First-principles data

[PBEsol] CoFe5 in P-3m1: density of states within about 0.2 eV of the Fermi level = 0.838 states/eV per atom, spin polarisation near the Fermi level = 28.56 %, largest spin moment on one atom = 2.495 μB
[LDA] Co5Mn in P4/mmm (remark: doubtful): density of states within about 0.2 eV of the Fermi level = 1.514 states/eV per atom, spin polarisation near the Fermi level = -21.83 %, largest spin moment on one atom = 1.494 μB